RbUO3Cl in P21/m
functional: PBEsol+SOC
calculated band gap: 1.4 eV